Calculated properties

Formula, Case, Theory, Remark, Result
unsupported (100) nanosheet comprising 8 cationic layers of t-HfO₂ (P42/nmc), "hkl in the 3.6 × 3.6 × 5.2 Å cell setting, 1 HCl/37 Å² adsorbed on each face", r2SCAN+rVV10, not checked against measurements; sensitive to the arrangement of H; the k-mesh can miss a band edge, ionisation energy (mean of both faces) 8.02 eV; EA (average of both surfaces) 3.17 eV; calculated band gap (counting any surface states) 4.85 eV
a free-standing (001) film of 6 cation layers cut from non-polar orthorhombic (Pbcn) ZrO2, "indexed on a 5.0 × 5.6 × 5.2 Å cell, bare", HSE06 on r2SCAN+rVV10 geometries, "not checked against measurements; the Pbcn crystal isn't quite a minimum; the film left that phase as it relaxed, and what it became depends on the search; the k-mesh can miss a band edge", ionisation energy (mean of both faces) 8.41 eV; EA (average of both surfaces) 3.39 eV; calculated band gap (counting any surface states) 5.02 eV
a free-standing (100) film of 5 cation layers cut from tetragonal (P42/nmc) Hf0.5Zr0.5O2, "indexed on a 3.6 × 3.6 × 5.2 Å cell, Hf and Zr in alternate planes, bare", r2SCAN+rVV10, the same calculation in HSE06 missed its lab check; the k-mesh can miss a band edge, E_vac − E_VBM(bulk) averaged over both surfaces 6.21 eV
free-standing (0001) film of 6 cation layers cut from layered hexagonal (P63/mmc) GaN, "pristine surface, indexed using lattice parameters 3.3, 3.3 and 4.7 Å", one-shot HSE06 on r2SCAN+rVV10 orbitals and geometries, this method missed its lab check; the k-mesh can miss a band edge, E_vac − E_VBM(bulk) averaged over both surfaces 5.46 eV